Calculated properties

Q: What does rev-vdW-DF2 give for SnSi5C6 in P3m1 (remark: doubtful: it includes the strain energy of another functional's geometry)?
A: The formation energy per atom is -0.01 eV per atom.

Q: What does r2SCAN give for CaPtN in P42/mmc?
A: The formation energy per atom is -0.84 eV per atom.

Task: estimate the WC result for BiTaO4 in Cm (remark: doubtful: it includes the strain energy of another functional's geometry).
Answer: formation energy per atom -2.18 eV per atom

Task: estimate the optB88-vdW result for strontium digallide (SrGa2) in P6/mmm.
Answer: formation energy per atom -0.56 eV per atom

Task: estimate the PET-OMAD-S (machine-learned potential) result for Hf3CN2 in Immm.
Answer: formation energy per atom -1.70 eV per atom

Q: What does LDA give for ScTiAu4Al2 in P4/mmm?
A: The formation energy per atom is -0.67 eV per atom.

Task: estimate the RPA@r²SCAN result for Ga2BNP2 in Cm.
Answer: formation energy per atom -0.39 eV per atom

Q: What does mBEEF give for ZrNbGe2Sb2 in P4mm?
A: The formation energy per atom is -0.53 eV per atom.

Q: What does PET-OMat-S (machine-learned potential) give for Ga2AlB2P5 in R3m?
A: The formation energy per atom is -0.23 eV per atom.

Task: estimate the PBEsol result for NbPd2Al in P4/mmm.
Answer: formation energy per atom -0.64 eV per atom

Q: What does HSE06 give for In3AlP4 in R3m?
A: The formation energy per atom is -0.41 eV per atom.

Task: estimate the r2SCAN result for CsK2Tl3I6 in Cm.
Answer: formation energy per atom -1.33 eV per atom